Calculated properties

a-InGaZnO4, Ga atom (bonded to 5 O; to 6 O without the defect; 3.97 Å from the defect) at an O vacancy (charge +2; the missing O was bonded to 1 In, 1 Ga and 1 Zn; nearest metals In at 2.1 Å, Zn at 2.2 Å, Ga at 2.4 Å, Zn at 2.9 Å and Zn at 3.0 Å) by HSE06 on r2SCAN geometries (remark: such values missed their lab check; a learned potential made the glass) -> quadrupole coupling C_Q of ⁷¹Ga 14.6 MHz
a-Ga2O3, Ga atom (bonded to 5 O and 1 H; to 5 O without the defect; 2.08 Å from the defect) at an O vacancy holding two H (charge 0; as two H on metals; the missing O was bonded to 3 Ga; nearest metals Ga at 1.7 Å, Ga at 1.9 Å, Ga at 2.1 Å, Ga at 2.9 Å and Ga at 3.2 Å) by r2SCAN (remark: such values missed their lab check; a learned potential made the glass) -> quadrupole coupling C_Q of ⁷¹Ga -10.0 MHz, field-gradient asymmetry η 0.42